DFT results

When the gas-phase reaction SiF3(OEt) → SiF2(OEt) + F is calculated with a collision-limit estimate on r2SCAN-D4//PBE0-D3(BJ) (remark: not checked against measurements), the log10 of an upper bound on the high-pressure rate constant in s⁻¹ at 200 °C is -55.4, the log10 of an upper bound on the high-pressure rate constant in s⁻¹ at 300 °C is -42.6 and the log10 of an upper bound on the high-pressure rate constant in s⁻¹ at 400 °C is -33.6. We ran LAK on r2SCAN geometries on a Ga atom (bonded to 4 O; 3.19 Å from the defect) at an O vacancy holding one H (charge -1; as H on metal; the missing O was bonded to 3 In and 1 Zn; nearest metals Zn at 1.6 Å, In at 1.9 Å, In at 2.4 Å, In at 2.4 Å and Ga at 3.5 Å) in InGaZnO4 in the amorphous phase (remark: such values missed their lab check; a learned potential made the glass; metals trap two of the electrons, and in HSE06 such forms are almost never as stable as charge +1) and found that its ⁷¹Ga QCC (C_Q) is -13.5 MHz. When the gas-phase dissociative ionization e⁻ + Y(EtCp)2 → Y(EtCp) + EtCp⁺ + 2 e⁻ is calculated with B2GP-PLYP-D3(BJ)//ωB97X-D3(BJ) (remark: not checked against measurements; a ground state's spin is unsure), the thermochemical reaction threshold ΔE(0 K) is 12.03 eV. When a single Cu atom adsorbed on the Cl-passivated Si(100)-2×1 surface with one Cl per dimer atom is calculated with transition-state theory on PBEsol with r2SCAN+rVV10's prefactor (remark: the same calculation in r2SCAN+rVV10 missed its lab check on barriers; the adatom is metastable, as it's lower once it enters or rearranges the surface), the hop frequency per pathway in the easiest direction at 25 °C is 9e+07 s⁻¹, the hop frequency per pathway in the easiest direction at 100 °C is 8.1e+08 s⁻¹, the hop frequency per pathway in the easiest direction at 250 °C is 9.9e+09 s⁻¹ and the hop frequency per pathway in the easiest direction at 400 °C is 4e+10 s⁻¹.